First-principles data

Formula	Space group	System	Functional	Work function [eV]
barium platinum aluminum phosphide (Ba$_2$Pt$_6$AlP)	#166	(11$\bar{2}$0) facet, 13.1 Å thick	HSE06	4.3